Simulation summary

MgRuIn2 [Cmcm] was studied in r²SCAN, where its mean Bader charge (Mg) equals 1.54 e, its mean Bader charge (Ru) equals -1.44 e and its mean Bader charge (In) equals -0.05 e. Within r²SCAN+rVV10, TlAgPuTe3 [Cmcm] is found to have a field gradient Vzz (Tl) of -3.02 ×10²¹ V/m², a field gradient's asymmetry (Tl) of 0.57, a field gradient Vzz (Ag) of -2.34 ×10²¹ V/m² and a field gradient's asymmetry (Ag) of 0.48. Within r²SCAN, Ta6RuGa [Pm-3] is found to have an elastic constant (C11) of 417 GPa, an elastic constant (C12) of 120 GPa and an elastic constant (C44) of 79.3 GPa. Within r²SCAN+rVV10, CuRhBr6 [C2/m] is found to have a magnetic moment of 0.0 μB per atom. Y2Ir2Sn [Immm] was studied in r²SCAN, where its resistivity times mean free path along worst axis equals 30.3 ×10⁻¹⁶ Ω m². Within r²SCAN+rVV10, Ga4Bi3As [R3m] is found to have an electrons per atom (filled shells, Ga 4s) of 1.2, a band centre from the Fermi level (filled shells, Ga 4s) of -6.80 eV, an electrons per atom (filled shells, Ga 4p) of 1.9, an electrons per atom (filled shells, Bi 6s) of 1.5, a band centre from the Fermi level (filled shells, Bi 6s) of -11.34 eV and an electrons per atom (filled shells, Bi 6p) of 3.2. Within r²SCAN, Hf2RuIr [Cmcm] is found to have a states at the Fermi level of 0.47 per eV per atom. Within r²SCAN, ZrTi3Nb3 [P21/m] is found to have a plasma frequency of 2.36 eV, a rms Fermi velocity of 1.74 ×10⁵ m/s, a resistivity times mean free path of 17.0 ×10⁻¹⁶ Ω m², a lowest plasma frequency of 2.23 eV, a highest plasma frequency of 2.56 eV and a resistivity times mean free path along best axis of 14.5 ×10⁻¹⁶ Ω m². La6NiGe2 [P-62m] was studied in r²SCAN, where its mean Bader basin volume (La) equals 26.9 Å³, its mean Bader basin volume (Ni) equals 26.2 Å³ and its mean Bader basin volume (Ge) equals 33.4 Å³. Na3CeSb2Te6 [C2/m] was studied in HSE, where its calculated least direct gap equals 2.00 eV. Within r²SCAN, Sr2Ni4GeSb3 [P-4m2] is found to have a states at Fermi level with spin-orbit coupling of 0.55 per eV per atom. MnH2Se2 [C2/m] was studied in r²SCAN+rVV10, where its mean Bader basin volume (Mn) equals 10.0 Å³, its mean Bader basin volume (H) equals 10.3 Å³ and its mean Bader basin volume (Se) equals 29.9 Å³. Within r²SCAN, LaPS [Pnma] is found to have a nearest neighbours (P–P) of 2.38 Å and a nearest neighbours (La–S) of 2.89 Å. Pb2(C2O4)Cl2 [C2/m] was studied in r²SCAN, where its hole mass (along b) equals 1.5 m_e, its hole mass (at 2° from a) equals 2.7 m_e and its hole mass (at 2° from the normal to the ab plane) equals 6.3 m_e. FrCmPo2 [R-3m] was studied in r²SCAN+rVV10, where its mean Bader charge (Fr) equals 0.74 e, its mean Bader charge (Cm) equals 1.59 e and its mean Bader charge (Po) equals -1.16 e. Within r²SCAN, LaScAgGa [F-43m] is found to have an elastic constant (C11) of 96.4 GPa, an elastic constant (C12) of 53.5 GPa and an elastic constant (C44) of 21.4 GPa.